Q: What does a collision-limit estimate on PBE0-D3(BJ) give for the gas-phase reaction MoO2(Me-amd)2 → MoO2(Me-amd) + Me-amd (Me-amd: N,N'-dimethylacetamidinato) (remark: not checked against measurements)?
A: The maximum possible log10 k∞ at 200 °C, k∞ in s⁻¹ is -8.2, the maximum possible log10 k∞ at 300 °C, k∞ in s⁻¹ is -3.1 and the maximum possible log10 k∞ at 400 °C, k∞ in s⁻¹ is 0.4.

Q: What does a collision-limit estimate on ωB97M(2)//PBE0-D3(BJ) give for the gas-phase reaction YCp2(CF3) → YCp2 + CF3 (remark: not checked against measurements)?
A: The maximum possible log10 k∞ at 200 °C, k∞ in s⁻¹ is -21.4, the maximum possible log10 k∞ at 300 °C, k∞ in s⁻¹ is -14.4 and the maximum possible log10 k∞ at 400 °C, k∞ in s⁻¹ is -9.5.

Q: What does a collision-limit estimate on ωB97M-V//PBE0-D3(BJ) give for the gas-phase reaction PMe2(hmds) → PMe2 + hmds (hmds: bis(trimethylsilyl)amido) (remark: not checked against measurements)?
A: The maximum possible log10 k∞ at 200 °C, k∞ in s⁻¹ is -17.0, the maximum possible log10 k∞ at 300 °C, k∞ in s⁻¹ is -10.4 and the maximum possible log10 k∞ at 400 °C, k∞ in s⁻¹ is -5.8.

Task: estimate the a collision-limit estimate on r²SCAN-D4//PBE0-D3(BJ) result for the gas-phase reaction TaEtF4 → TaEtF3 + F (remark: not checked against measurements).
Answer: maximum possible log10 k∞ at 200 °C, k∞ in s⁻¹ -48.3, maximum possible log10 k∞ at 300 °C, k∞ in s⁻¹ -36.8 and maximum possible log10 k∞ at 400 °C, k∞ in s⁻¹ -28.7

Task: estimate the a collision-limit estimate on ωB97M(2)//PBE0-D3(BJ) result for the gas-phase reaction BiMe2(OiPr) → BiMe2 + OiPr (remark: not checked against measurements).
Answer: maximum possible log10 k∞ at 200 °C, k∞ in s⁻¹ -10.3, maximum possible log10 k∞ at 300 °C, k∞ in s⁻¹ -5.1 and maximum possible log10 k∞ at 400 °C, k∞ in s⁻¹ -1.5

Task: estimate the a collision-limit estimate on ωB97M-V//PBE0-D3(BJ) result for the gas-phase reaction Ca(dmp)2 → Ca(dmp) + dmp (dmp: 3-dimethylaminopropyl) (remark: not checked against measurements).
Answer: maximum possible log10 k∞ at 200 °C, k∞ in s⁻¹ -11.2, maximum possible log10 k∞ at 300 °C, k∞ in s⁻¹ -5.6 and maximum possible log10 k∞ at 400 °C, k∞ in s⁻¹ -1.6

Task: estimate the a collision-limit estimate on CCSD(T)//PBE0-D3(BJ) result for the gas-phase reaction SbCl3(PMe3) → SbCl3 + PMe3 (remark: not checked against measurements; at the collision or kT/h limit).
Answer: maximum possible log10 k∞ at 300 °C, k∞ in s⁻¹ 13.1 and maximum possible log10 k∞ at 400 °C, k∞ in s⁻¹ 13.1

Q: What does a collision-limit estimate on PBE0-D3(BJ) give for the gas-phase reaction GaMe2Ph → GaMe2 + Ph (remark: not checked against measurements)?
A: The maximum possible log10 k∞ at 200 °C, k∞ in s⁻¹ is -19.6, the maximum possible log10 k∞ at 300 °C, k∞ in s⁻¹ is -12.8 and the maximum possible log10 k∞ at 400 °C, k∞ in s⁻¹ is -8.1.